RbBrF2 [R-3m]
functional: r2SCAN
lowest optical phonon at the zone centre (negative if imaginary): 67.40 cm⁻¹